First-principles data

Within GGA-PBE, AgZn (space group R-3m, #166) (remark: doubtful: it includes the strain energy of another functional's geometry) is found to have an E − E(P4/mmm) of 13.36 meV per atom.

Within SevenNet-0+D3(BJ) (machine-learned potential), Ce3ZrO8 (space group P4/mmm, #123) (P-4m2 before relaxation) is found to have an E − E(P4/mmm) of 0.00 meV per atom.

Within r²SCAN, L11 NiCu (remark: doubtful: it includes the strain energy of another functional's geometry) is found to have an E − E(P4/mmm) of -38.11 meV per atom.

NaLaZr2O6 (space group Fm-3m, #225) was studied in GGA-PBE (remark: doubtful: it includes the strain energy of another functional's geometry), where its E − E(P4/mmm) equals 87.46 meV per atom.

ordered SrZr0.5Ti0.5O3 (space group I4/m, #87) was studied in GGA-PBE (remark: doubtful: it includes the strain energy of another functional's geometry), where its E − E(P4/mmm) equals -26.25 meV per atom.

Within PBEsol+U, ordered PbHf0.5Ti0.5O3 (space group R3m, #160) (remark: doubtful: it includes the strain energy of another functional's geometry) is found to have an E − E(P4/mmm) of -25.67 meV per atom.

PbBi (space group R-3m, #166) was studied in WC (remark: doubtful: it includes the strain energy of another functional's geometry), where its E − E(P4/mmm) equals 4.09 meV per atom.

ordered PbZr0.5Ti0.5O3 (space group R3m, #160) was studied in rSCAN (remark: doubtful: it includes the strain energy of another functional's geometry), where its E − E(P4/mmm) equals -42.85 meV per atom.

AuIn (space group Pm-3m, #221) was studied in PET-OMat-S (machine-learned potential), where its E − E(P4/mmm) equals 1.93 meV per atom.

Sr2PbNbO6 (space group P4mm, #99) was studied in MACE-MPA-0 (machine-learned potential), where its E − E(P4/mmm) equals -59.15 meV per atom.

Ba2SnTiO6 (space group P4/mmm, #123) (Pmmm prior to relaxation) was studied in GGA-PBEsol, where its E − E(P4/mmm) equals 0.00 meV per atom.

B2 TaRu was studied in TPSS (remark: doubtful: it includes the strain energy of another functional's geometry), where its E − E(P4/mmm) equals 32.32 meV per atom.

CdHgSe2 (space group R3m) was studied in LAK (remark: doubtful: it includes the strain energy of another functional's geometry), where its E − E(P4/mmm) equals -201.9 meV per atom.

Pb2SnHfO6 (space group P4mm, #99) was studied in GGA-PBEsol, where its E − E(P4/mmm) equals -23.57 meV per atom and its hole eff. mass (directional harmonic avg.) equals 0.667 m_0.

Within DFT-LDA, Pb2ZrSnO6 (space group P4mm, #99) (remark: doubtful: it includes the strain energy of another functional's geometry) is found to have an E − E(P4/mmm) of -32.90 meV per atom.

NiPd (space group Pm-3m, #221) was studied in PET-OMat-S (machine-learned potential), where its E − E(P4/mmm) equals 40.88 meV per atom.

Within SevenNet-0 (machine-learned potential), Pb2ZrNbO6 (space group R3m, #160) is found to have an E − E(P4/mmm) of -12.78 meV per atom.

ThCr2Si2-type BaPd2As2 (I4/mmm before relaxation) was studied in GGA-PBE (remark: doubtful: it includes the strain energy of another functional's geometry), where its E − E(P4/mmm) equals 9.34 meV per atom.

NbRu (space group Cmmm, #65) was studied in GGA-PBE (remark: doubtful: it includes the strain energy of another functional's geometry), where its E − E(P4/mmm) equals 115.7 meV per atom.

Within GGA-PBEsol, Cd2SSe (space group R-3m) is found to have an E − E(P4/mmm) of -7.54 meV per atom.

Within rigid-ion Morse (force field), ordered BaZr0.5Ti0.5O3 (space group Fm-3m, #225) is found to have an E − E(P4/mmm) of -7.04 meV per atom.

indium antimonide-I was studied in GGA-PBE (remark: doubtful: it includes the strain energy of another functional's geometry), where its E − E(P4/mmm) equals -226.3 meV per atom.

Within SevenNet-l3i5 (machine-learned potential), ordered Hf0.5Ti0.5O2 (space group Cmmm, #65) is found to have an E − E(P4/mmm) of -160.8 meV per atom.

Sn2ZrTiO6 (space group P4mm) was studied in RPBE (remark: doubtful: it includes the strain energy of another functional's geometry), where its E − E(P4/mmm) equals -109.9 meV per atom.

Within RPBE, CdZnO2 (space group R-3m) is found to have an E − E(P4/mmm) of -65.47 meV per atom.

Within r²SCAN, Sr2ZrRuO6 (space group I4/m) (remark: doubtful: it includes the strain energy of another functional's geometry) is found to have an E − E(P4/mmm) of -52.53 meV per atom.

Within GGA-PBEsol, sodium bismuth sulfide (space group Fdd2, #43) (remark: doubtful: it includes the strain energy of another functional's geometry) is found to have an E − E(P4/mmm) of -66.64 meV per atom.

Sr2PbTiO6 (space group I4/m, #87) was studied in LAK (remark: doubtful: it includes the strain energy of another functional's geometry), where its E − E(P4/mmm) equals -50.74 meV per atom.

ordered BaZr0.5Hf0.5O3 (space group P4/mmm, #123) (Pmmm prior to relaxation) was studied in MACE-MPA-0 (machine-learned potential), where its E − E(P4/mmm) equals 0.00 meV per atom.

NaBiTe2 (space group I41/amd) was studied in r²SCAN, where its E − E(P4/mmm) equals -80.69 meV per atom.

Within PET-OMAD-S+D3(BJ) (machine-learned potential), MgZnO2 (space group R-3m) is found to have an E − E(P4/mmm) of 7.03 meV per atom.

Within MACE-MPA-0 (machine-learned potential), lithium indium oxide (space group P4/mmm, #123) (P4mm before relaxation) is found to have an E − E(P4/mmm) of 0.00 meV per atom.